Simulation summary

PBEsol gives Cs₄Cu₃Ag (Pmm2) (ε_biax = -1% in the (001) plane) a lowest q = 0 optical phonon frequency ν_opt (minus sign if imaginary) of 17.35 cm^-1.

HSE06 predicts that OsPt₅ (Cmmm) has a lowest q = 0 optical phonon frequency ν_opt (minus sign if imaginary) of 96.50 cm^-1.